First-principles data

Sr3AuAl3Ge2 (P-62m) was studied in r²SCAN, where its unscreened free-carrier plasma energy ħω_p equals 2.31 eV, its smallest principal Drude plasma energy ħω_p equals 2.22 eV, its energy of the lowest-lying plasmon equals 12.73 eV, its solar energy absorption of an opaque layer equals 45 %, its luminous transmittance of a 10 nm thick film equals 18 % and its width of the hyperbolic region equals 0.00 eV. ordered Ni3Ga0.2Al0.8 (P4/mmm) was studied in r²SCAN, where its volume per atom equals 11.0 A^3/atom. Zr3CoGe3 (C2/m) was studied in r²SCAN, where its largest sphere-integrated spin magnetisation equals 0.66 Bohr magnetons. Zr6CI14 (Cmce) was studied in r²SCAN+rVV10, where its enthalpy of formation equals -1.15 eV atom⁻¹.